According to ωB97M-V//PBE0-D3(BJ), the gas-phase reaction WOF4(PH3) → WOF4 + PH3 (remark: this method missed its lab check) has a reaction Gibbs free energy at 298 K and 1 bar of 3 kJ/mol, a reaction Gibbs free energy at 500 K and 1 bar of -25 kJ/mol and a reaction Gibbs free energy at 700 K and 1 bar of -52 kJ/mol.
According to GGA-PBEsol, GaN (F-43m) has a lattice parameter a of 4.502 Å. Experimentally, it has a = 4.5 Å (cubic).
At the PBEsol on rescaled r2SCAN geometries level, an additional S atom in a-TaN (in one cell, at the most stable site, with nearby atoms Ta 2.45, Ta 2.50, Ta 2.55, Ta 2.61, N 2.67, Ta 2.69, N 2.73, Ta 3.06 Å away, without zero-point energy) (remark: not checked against measurements; a most stable site has a host atom moved to another place, and a lower one may have been missed; a learned potential made the glass) shows a solution energy per atom at the most stable site relative to triplet S2 gas of -2.15 eV.
At the r2SCAN with semicore states level, an O atom (bonded to 4 In at 2.06 to 2.38 Å) in amorphous In-Ga-Zn oxide (In:Ga:Zn = 10:1:1) (defect-free, quenched sample 6) (remark: such values missed their lab check; a learned potential made the glass) shows a ¹⁷O C_Q of 3.19 MHz.
At the r²SCAN level, an O atom (neighbours Ga at 1.85 Å (which has 4 O), Ga at 1.88 Å (5 O), In at 2.00 Å (5 O); 2.44 Å from the defect) at interstitial H (charge -1; as H on metal; nearest metals Ga at 1.8 Å, In at 2.1 Å, In at 2.3 Å, In at 3.0 Å and Ga at 3.3 Å) in a-InGaO (In:Ga = 1:1) (remark: not checked against measurements; a learned potential made the glass; usually not the lowest form at this charge; without the cell's charged background, about 0.2 eV higher per unit of positive charge; with the core hole its sign may differ) shows an O 1s XPS binding energy shift (initial-state approximation) referenced to the mean of all O sites in the defect-free film of -0.64 eV and an O 1s binding energy shift without final-state effects, relative to the same atom in the absence of the defect of -0.51 eV.
According to r2SCAN+rVV10 with PBEsol's Born charges and ε∞, defective BaTiO3 in the perovskite structure with 1 O vacancy and 1 Ti-site Zn per 8 f.u. (lowest arrangement found, stress-free, space group Cm, pseudocubic axes a ≤ b ≤ c, single domain at 0 K and fixed strain) (remark: this method missed its lab check; the cell is polar, so this may be a frozen ferroelectric's response) has an average static dielectric constant of 67.0, a static dielectric tensor component εaa of 84.4, a static permittivity εb of 84.4 and an εc(0) of 32.3.
According to rev-vdW-DF2//r2SCAN+rVV10, the reaction Ga(C2H5)3(g) + H* → Ga(C2H5)2* + C2H6(g) (exchange with a surface group; the molecule's C atom bonds to the surface group's H atom, and the rest of the molecule stays on the surface) at a surface N atom on InN(000-1) surface with hydrogen adatoms (H on three top atoms in four, 1.30 nm² cell) (remark: not checked against measurements) has an activation energy from the adsorbed state of 1.29 eV, an ETS relative to separated reactants of -0.35 eV and a barrier for the back reaction of the adsorbed products of 0.75 eV.
According to r2SCAN molecular dynamics, the recoil ejection of In from the surface of bare bixbyite In2O3(111) (kick along the outward normal to the In atom, which has 5 In-O bonds to the surface and lies 0.87 Å below the highest atom, 1.78 nm² cell at 0 K) (remark: not checked against measurements; it probably comes clear as an ion, and the cost of making it neutral is counted; from the kinematics of one elastic head-on hit from behind, so not a sputtering threshold) has a min. He ion impact energy for threshold recoil of 117 eV, a min. Ne ion impact energy for threshold recoil of 30.1 eV, a min. Ar ion impact energy for threshold recoil of 20.0 eV, a min. Kr ion impact energy for threshold recoil of 15.7 eV, a min. Xe ion impact energy for threshold recoil of 15.4 eV and an incident e⁻ energy at the onset of ejection by direct momentum transfer of 528 keV.
At the HSE level, a near-interfacial As vacancy in the Al2O3/GaAs(001) heterostructure (Ga-terminated substrate) (1.7 Å into the GaAs from interface 1, the upper cation-terminated (001) face of GaAs against Al2O3, at a site bonded to 4 Ga, Fermi level at the VBM of GaAs, against grey As) (remark: one site in one model; includes a wider rearrangement of the stack; not converged with the cell's size; not checked against measurements) shows a ΔHf (q = -1) of 4.02 eV.
At the r²SCAN level, Sn (I4_1/amd) (white-tin-type structure, in tension along [001], other stresses relaxed) shows a lowest phonon frequency at 2.5% tensile strain (small-supercell wavevectors, translational modes excluded, negative if imaginary) of 0.90 THz.
According to ωB97X-D3(BJ), the vapor-phase ligand metathesis of MoH2(O)Cl2 with SiH4 giving MoH3(O)Cl and SiH3Cl has a d(Si–Cl) of the new bond in the second product of 2.05 Å, a Mayer bond order of the second product's new silicon–chlorine bond of 1.13 and a Si Hirshfeld charge (product 2) of 0.34 e.
According to transition-state theory on r2SCAN+rVV10, the reaction Si2Cl6(g) → Si2Cl5* + Cl* (dissociative adsorption) at neighbouring atoms of two dimers in one row (bare Si and bare Si) on otherwise H-saturated Si(001)(2×1) (2.36 nm² cell) (remark: this method missed its lab check on barriers) has a log₁₀ of the first-order rate constant for reaction from the adsorbed state, in s⁻¹, at 800 °C of 10.8 and a log₁₀ of the first-order rate constant for reaction from the adsorbed state, in s⁻¹, at 1000 °C of 11.0.
According to r2SCAN + transition-state theory, amorphous indium tin oxide (In:Sn = 5:1 in atomic ratio) with interstitial hydrogen (155-atom sample no. 5) (remark: a learned potential made the glass; the activation energy is too high, to judge by measurements on In-Ga-Zn oxides) has a log10 diffusion coefficient (cm²/s) of the defect with charge +1 at T = 100 °C of -19.7, a log10 diffusion coefficient (cm²/s) of the defect with charge +1 at T = 200 °C of -16.0, a log10 diffusion coefficient (cm²/s) of the defect with charge +1 at T = 300 °C of -13.6 and a log10 diffusion coefficient (cm²/s) of the defect with charge +1 at T = 400 °C of -11.9.
According to PBEsol ΔSCF on r2SCAN+rVV10 geometries, a surface Si atom (bonded to 3 C, and to Cl of the adsorbate; 0.2 Å below the adsorbate-free surface's top heavy atom; one of 2 alike) beside reacted BCl3 (split into BCl2 (on C and Si) and Cl (on Si)) on non-passivated (11-20) surface of 4H-SiC (coverage 0.93 per nm²) (remark: its lab check passed, but had no case like this; other products may be lower) has a Si 2p3/2 core-level binding energy (CLBE, from the surface's pre-adsorption vacuum level, aligned to one measured peak) of 105.83 eV and a Si 2p3/2 chemical shift referenced to the substrate's own Si 2p3/2 line of 0.26 eV.
At the rev-vdW-DF2//r2SCAN+rVV10 level, the reaction N-H* + N-Al(NH2)2* → (N)2Al(NH2)* + NH3 (condensation; following N-H* + AlMe3 → N-AlMe2* + CH4 and then N-AlMe2* + NH3 → N-AlMe(NH2)* + CH4 and then N-AlMe(NH2)* + NH3 → N-Al(NH2)2* + CH4; the grafted Al is bonded to one N and two NH2 of the surface) on β-Si3N4(0001) with 6.0 NH2 and 6.0 NH per nm² (1.50 nm² cell) (remark: not checked against measurements) shows an activation energy Ea of 0.52 eV and a transition-state energy relative to the adsorbed products of 0.07 eV.
According to ωB97M-V//ωB97X-D3(BJ), gaseous Hf(OMe)4(PMe3) (name: tetramethoxo(trimethylphosphine)hafnium) has an energy change on structural relaxation of the cation after vertical ionization of -1.21 eV.
According to PBEsol on HSE06 geometries, Ti on Hf's site in HfO2 (Pca21) (charge -2, spin 1, about C1 symmetry) (remark: the electron may be partly the host's own) has a sum of Hf atomic spin populations of 0.24 electrons, a sum of O atomic spin populations of 0.32 electrons and a sum of Ti atomic spin populations of 1.45 electrons.
According to r2SCAN+rVV10//rev-vdW-DF2, CH2CHCHCCH2* → CH2CCHCCH2* + H* on Al/Cu-terminated η2-CuAl(001) (axes b < c < a) (remark: the same calculation in rev-vdW-DF2 missed its lab check) has an energy barrier for the surface reaction from the adsorbed initial state of 1.51 eV and a transition-state energy relative to the gas-phase reactant of -1.11 eV.
At the LAK on r2SCAN geometries level, an O atom (of a hydroxyl; neighbours Ga at 1.90 Å (which has 5 O), In at 2.22 Å (6 O), In at 2.54 Å (4 O); H at 0.977 Å; 0.98 Å from the defect) at interstitial H (charge -1; as a hydroxyl; nearest metals Ga at 2.3 Å, In at 2.7 Å, In at 2.8 Å, In at 3.1 Å and Ga at 3.2 Å) in In-Ga-Zn oxide (amorphous, 2:3:1 metal atomic ratio) (remark: such values missed their lab check; a learned potential made the glass; it may ionize in a larger cell; metals trap two of the electrons, and in HSE06 such forms are almost never as stable as charge +1) shows a ¹⁷O C_Q of -6.47 MHz and a quadrupolar asymmetry parameter ηQ of 0.50.
At the r²SCAN level, Al3Ta (I4/mmm) (D022 structure, in compression along [001], other stresses relaxed) shows a volumetric strain (expansion positive) under 0.8% compressive strain of -0.5 %, a volumetric strain (expansion positive) under 2% compressive strain of -1.3 %, a volumetric strain (expansion positive) under 4% compressive strain of -2.6 %, a volumetric strain (expansion positive) under 6% compressive strain of -3.6 %, a volumetric strain (expansion positive) under 8% compressive strain of -4.6 % and a volumetric strain (expansion positive) under 10% compressive strain of -5.4 %.
At the r2SCAN+rVV10 level, a gain peak (mostly the C-H stretch of CH2 bonded to two C) in the infrared difference spectrum (after less before, reacting groups only, field normal to the surface, 20 cm-1 line width) of the step Ru(chd)(CO)3 → Ru(chd)(CO)2* + CO (chd = 1,3-cyclohexadiene) on hydroxyl-covered (0001) face of alpha-Al2O3 with 15.3 bridged OH groups/nm² (1.4 nm² cell) (remark: not checked against measurements; the product may have lower forms) shows a gain in integrated IR intensity per cell, taken as that of one line of matching height of 1.5 km/mol.
According to HISS, a regular Si-Si bond with added H and OH near the interface of SiO2 on Si0.75Ge0.25(001) strained to Si (1.6 Å into the Si0.75Ge0.25 from interface 1) (remark: one site in one model; shallow levels aren't counted; a lower structure may be missing; its depth differs with its charge) has a sole stable charge state within the Si0.75Ge0.25 band gap of 0.00 e.
At the r2SCAN+rVV10 level, the band of the Ga-O stretch of OH bonded to Ga and Mo (one mode per cell) at the reacting site before the step O-H* + O-MoO2Cl* → (O)2MoO2* + HCl (earlier: MoO2Cl2 binds at O-H and loses Cl as HCl) on a-InGaZnO4 surface at a coverage of 6.9 OH/nm² (1.2 nm² cell) (remark: not checked against measurements; one small patch, and a learned potential made the glass) shows an out-of-plane IR intensity per cell of 19 km/mol.
According to ωB97M-V//ωB97X-D3(BJ), the gas-phase dissociation MgCp2(OH2) → MgCp2 + H2O (remark: not checked against measurements) has a bond strength (BDE, 0 K) of 0.25 eV.
At the HSE06 on r2SCAN geometries level, an O atom (bonded to 2 In and 2 Zn; 3.43 Å from the defect) at an O vacancy holding one H (charge +1; as H on metal; the missing O was bonded to 3 In; nearest metals In at 2.1 Å, In at 2.2 Å, In at 2.6 Å, Ga at 2.7 Å and Ga at 3.2 Å) in In-Ga-Zn oxide (amorphous, 2:1:3 metal atomic ratio) (remark: such values missed their lab check; a learned potential made the glass) shows a ¹⁷O C_Q of 1.95 MHz.
According to rev-vdW-DF2, Al(dmap)(CH3) adsorbed on Al-terminated Ni2Al3(10-11) (dmap: 1-dimethylamino-2-propoxide) (remark: this method missed its lab check) has a reaction energy of formation from solid aluminum and the gases CH4, H2O, NH3 and H2 of 2.05 eV.
At the r²SCAN level, B on Si's site with added H near the interface of HfO2/SiO2 on Si0.75Ge0.25(001) strained to Si (7.3 Å into the Si0.75Ge0.25 from interface 1, the upper (001) face of Si0.75Ge0.25 against SiO2) (remark: one site in one model; not checked against measurements) shows a defect passivation energy with a reservoir of H2 molecules and a mid-gap Fermi level in Si0.75Ge0.25 (negative for an exothermic reaction) of 0.67 eV.
According to r2SCAN on r2SCAN+rVV10 geometries, a C atom (bonded to H and 2 C) of intact adsorbed acetylacetone (enol) on hydroxylated anatase TiO2(001) at a terminal OH coverage of 4.7 nm⁻² (coverage 0.78 per nm²) (remark: the real surface's full reconstruction is left out) has a C Bader charge (ground state) of 0.13 e, a net Bader charge of the core-ionized carbon atom, core-hole charge included of -1.25 e and a core-hole-induced increase in the adsorbate's Bader electron count (overestimates CT) of 0.11.
At the rev-vdW-DF2 level, CH2OH adsorbed on Ir(111) precovered with 9.7 O per nm² (1.03 nm² cell) (remark: the layer rearranges into a higher form than its reference, and a lower one may exist; the search may have missed a lower arrangement of the layer) shows a net charge of the adsorbed species by Bader analysis of 0.11 e, an adsorption-induced work function change of -0.26 eV and an upper end of the adsorbate's harmonic vibrational spectrum of 3533 1/cm.
According to r²SCAN, an O atom (bonded to 2 In and 1 Ga; 2.49 Å from the defect) at interstitial H (charge -1; as H on metal; nearest metals In at 1.8 Å, In at 2.0 Å, In at 2.1 Å, Ga at 3.2 Å and In at 3.5 Å) in a-InGaO (In:Ga = 2:1) (remark: not checked against measurements; a learned potential made the glass; usually not the lowest form at this charge; without the cell's charged background, about 0.2 eV higher per unit of positive charge; with the core hole its sign may differ) has an O 1s XPS binding energy shift (initial-state approximation) referenced to the mean of all O sites in the defect-free film of -0.19 eV and an O 1s binding energy shift without final-state effects, relative to the same atom in the absence of the defect of -0.07 eV.
At the G0W0@ωB97X-D3(BJ)//ωB97X-D3(BJ) level, gaseous CoCl(NH2) (name: amidochlorocobalt) (remark: not checked against measurements) shows a binding energy of occupied level 13 counted down from the HOMO, degenerate levels counted once of 13.1 eV, a binding energy of occupied level 14 counted down from the HOMO, degenerate levels counted once of 14.0 eV, a binding energy of occupied level 15 counted down from the HOMO, degenerate levels counted once of 14.2 eV, a binding energy of occupied level 16 counted down from the HOMO, degenerate levels counted once of 14.4 eV, a binding energy of occupied level 17 counted down from the HOMO, degenerate levels counted once of 15.5 eV and a binding energy of occupied level 18 counted down from the HOMO, degenerate levels counted once of 16.6 eV.
At the DD-PBE0 on HSE06 geometries level, a Ru-on-Ge substitution in rutile GeO2 (charge 0, spin 1, about D2h symmetry, nucleus: Ge with 6 O at 1.86 to 1.92 Å, 2.91 Å from the atom with the most spin, mean of 2 alike) shows a ⁷³Ge NQCC (eQV_zz/h) of -23.3 MHz and a spin density integrated over the atom's Voronoi cell of -0.002 electrons.